Computed values

When an O atom (bonded to C, and to Hf of the surface; accepting an H bond from O) of intact adsorbed hexafluoroacetylacetone (enol) on a-HfO2 (6.7 F/nm²) (adsorbate coverage of 0.84 per nm²) is calculated with r2SCAN on r2SCAN+rVV10 geometries (remark: one small patch, and a learned potential made the glass; the surface is metastable, as it has a lower form; a bond of the surface opens), the ground-state partial charge on O from Bader analysis is -1.23 e, the Bader charge of O with the core hole (hole charge included) is -0.71 e and the extra electrons in the adsorbate's Bader volumes with the core hole relative to the ground state (overestimate of charge transfer) is 0.31.
When a surface O atom (bonded to 2 Zr, and to Si of the adsorbate; 0.1 Å above the adsorbate-free surface's top heavy atom) beside intact adsorbed Si2Cl6 on bare monoclinic ZrO2(-111) (coverage 0.75 per nm²) is calculated with r2SCAN on r2SCAN+rVV10 geometries (remark: at best metastable, as a reacted form is lower), the ground-state partial charge on O from Bader analysis is -1.49 e and the Bader charge of O with the core hole (hole charge included) is -0.90 e.